Simulation summary

| Compound | Space group | Theory | Result |
|---|---|---|---|
| Ag4Zn2Sn | I4/mmm | r²SCAN | DOS at the Fermi level (SOC included) 0.29 per eV per atom |
| Ca2Ni3AlP4 | P-4m2 | r²SCAN | Ca 3d partial density of states at the Fermi level per eV per Ca atom 0.10; Ni 3d partial density of states at the Fermi level per eV per Ni atom 0.47; Al 3p partial density of states at the Fermi level per eV per Al atom 0.035; P 3p partial density of states at the Fermi level per eV per P atom 0.25 |